Computed values

compound & case & theory & remark & result \\
\hline
strontium–gold neutral-atom pair in isolation & lowest potential curve found, separated-atom asymptote set to zero & scalar-relativistic ωB97M-V & not checked against measurements & interatomic potential at 1.4 Å 43.00 eV; interatomic potential at 1.5 Å 28.18 eV; interatomic potential at 1.6 Å 18.41 eV; interatomic potential at 1.8 Å 7.446 eV; interatomic potential at 2 Å 2.358 eV; interatomic potential at 2.2 Å -0.118 eV \\
iron–mercury neutral-atom pair in isolation & lowest potential curve found, separated-atom asymptote set to zero & scalar-relativistic CCSD(T) & not checked against measurements & interatomic potential at 0.35 Å 7476.3 eV; interatomic potential at 0.8 Å 448.7 eV; interatomic potential at 0.9 Å 274.3 eV; interatomic potential at 1 Å 174.8 eV; interatomic potential at 1.2 Å 75.53 eV; interatomic potential at 1.3 Å 50.91 eV \\